First-principles data

When cleavage through a sheet of Ta on Ru sites in the (0001) plane of Ru (space group P63/mmc) (15.79 Ta per nm² or 1 per primitive cell of the plane, neutral cell, cut between atomic planes 2.13 Å apart) is calculated with RPBE on rescaled r2SCAN geometries (remark: not checked against measurements; may be of another magnetic state), the change in the work of rigid separation from the pure host value, per tantalum atom is 0.04 eV, the maximum traction under rigid separation (estimated at the r2SCAN peak-traction opening) is 34.4 GPa and the relative change in peak traction compared with the pure crystal, estimated at the r2SCAN peak opening is 0.9 %.
We ran r²SCAN on decohesion at a (001) layer of tantalum atoms substituting for molybdenum in MoSi2 (space group I4/mmm, No. 139) (C11b structure with 2.44 Ta atoms per nm² (equivalently 1 per 4 2D primitive cells), neutral cell, separation between planes 1.33 Å apart, both cleavage faces terminated by Si) (remark: not checked against measurements) and found that its change in the work of rigid separation from the pure host value, per tantalum atom is -0.07 eV, its σ_max of the rigid traction–separation curve is 34.8 GPa and its relative change in maximum cleavage stress compared with the pristine crystal is -1.5 %.